Calculated properties

Formula; Space group; Method; Remark; Result
monoclinic LaEuBr4; C2/c; r2SCAN+rVV10; -; "distance between the nearest europium and bromine atoms 3.09 Å; distance between the nearest lanthanum and bromine atoms 3.09 Å"
trigonal Rb3TlZn2F8; P-3m1; r2SCAN; -; "effective mass of conduction electrons within the a–b plane 0.64 m_e; m_e* along c 1.0 m_e"
monoclinic Pr3OsI3; P2_1/m; r2SCAN+rVV10; 4f levels left out; "∂E_g/∂p -94.7 meV/GPa; calculated slope of E_g versus the natural logarithm of volume 2.57 eV; calculated a_V (lowest direct gap) 0.33 eV; B 27.1 GPa"
HfTi3O8; P-1; r2SCAN; -; "V_zz(Hf) 11.1 ×10²¹ V/m²; electric field gradient asymmetry η at the hafnium nucleus 0.20; magnitude of C_Q(Hf) 902 MHz; position of the highest-frequency peak in the hafnium NQR spectrum 192 MHz"